{"formula": "TaW", "sg": "P21/m", "xc": "r²SCAN", "resistivity at 300 K [μΩ cm]": 9}
{"formula": "HfV3C2N2", "sg": "P3m1", "xc": "GGA-PBEsol", "resistivity at 300 K [μΩ cm]": 65}
{"formula": "beta-Sn", "sg": "I41/amd", "case": "+2.4% biaxial strain in the (100) plane, other dimensions held", "expt.": "unstrained Sn (β (white tin), I41/amd): resistivity 11 μΩ cm (273 K)", "xc": "GGA-PBEsol", "resistivity at 300 K [μΩ cm]": 13}
{"formula": "WTaNbAl9", "sg": "Fmm2", "xc": "r²SCAN", "resistivity at 300 K [μΩ cm]": 50}
{"formula": "bcc Na", "case": "-2.25% biaxial strain in the (111) plane", "expt.": "unstrained Na (bcc, Im-3m): resistivity 4.77 μΩ cm (293 K)", "xc": "GGA-PBEsol", "resistivity at 300 K [μΩ cm]": 3}
{"formula": "WMo", "sg": "P42/mmc", "xc": "r²SCAN", "resistivity at 300 K [μΩ cm]": 17}
{"formula": "Zr2ZnGa3", "sg": "R-3m", "xc": "r²SCAN", "resistivity at 300 K [μΩ cm]": 30}
{"formula": "Ti3NbAl2N2", "sg": "P3m1", "xc": "GGA-PBEsol", "resistivity at 300 K [μΩ cm]": 26}
{"formula": "IrNi", "sg": "Pmmn", "case": "on the lattice of IrRh", "xc": "r²SCAN", "resistivity at 300 K [μΩ cm]": 20}
{"formula": "TaGe2", "sg": "I4/mmm", "case": "on the lattice of MoGe2", "expt.": "unstrained TaGe2 (P6222): resistivity 70.5 μΩ cm (298 K)", "xc": "GGA-PBEsol", "resistivity at 300 K [μΩ cm]": 8}
{"formula": "ZrAgInAl", "sg": "Pmmm", "xc": "GGA-PBEsol", "resistivity at 300 K [μΩ cm]": 14}
{"formula": "CaLaIrGa", "sg": "Amm2", "xc": "GGA-PBEsol", "resistivity at 300 K [μΩ cm]": 48}